compound & symmetry & functional & result \\
\hline
Ce$_{2}$SnS$_{5}$ & Pbam, No. 55 & DFT (r2SCAN) & mean Bader basin volume V$_{Bader}$ of Ce 19.4 Å³; mean Bader basin volume V$_{Bader}$ of Sn 15.1 Å³; mean Bader basin volume V$_{Bader}$ of S 24.8 Å³ \\
Na$_{3}$CdSbSe$_{4}$ & P2$_{1}$/c, No. 14 & r2SCAN+rVV10 & m* of holes at 11° from the c-axis 0.90 m_0; hole effective mass at 11° from the normal to the bc plane 2.3 m_0; hole mass along the b-axis 5.0 m_0 \\
SmRuSi & P4/nmm, No. 129 & DFT (r2SCAN) & electronic DOS at the Fermi energy 0.72 per eV per atom \\
UPb & I4$_{1}$/amd, No. 141 & DFT (r2SCAN) & CIELAB lightness L* 79; a* value -1; b* (CIELAB color) 1; C* (CIELAB color) 1 \\
ordered Cs$_{1.5}$Na$_{0.5}$TcO$_{4}$ & C2/m, No. 12 & DFT (r2SCAN) & hole mass along the b-axis 7.8 m_0; m* of holes at 2° from the c-axis 27 m_0; hole effective mass at 2° from the normal to the bc plane 39 m_0 \\
Ra2Cu2PuS5 & C2/m & r2SCAN+rVV10 & μ_0M_s 0.20 T \\
Ca2In2O5 & Pnma & DFT (r2SCAN) & main component V$_{zz}$ of the EFG tensor at Ca -3.02 ×10²¹ V/m²; calcium electric field gradient (EFG) asymmetry parameter 0.93; magnitude of the Ca quadrupole coupling constant 2.98 MHz; position of the highest-frequency peak in the calcium NQR spectrum 0.579 MHz \\
Ti$_{3}$FeCo$_{2}$ & P$\bar{3}$m1, No. 164 & DFT (r2SCAN) & Fe local moment 1.44 μB \\